Calculated properties

Crystal & Case & Functional & Remark & ε(+1/0) − E$_{VBM}$, Si$_{0.75}$Ge$_{0.25}$ [eV] \\
\hline
H_i near the SiO$_2$/Si-strained Si$_{0.75}$Ge$_{0.25}$(110) interface & 0.4 Å deep in the amorphous SiO$_2$ measured from interface #1, number of Si bonds 1 for charge +1 e and 1 for charge -1 e & HISS & one site in one model; one charge is only metastable; the same calculation in HSE06 missed its lab check & 1.30 \\